Computed values

NiPdSi2 (P21/m), at 600 K / r2SCAN / frequency below which phonons contribute 50% of κL 68 1/cm / frequency below which phonons contribute 90% of κL 153 1/cm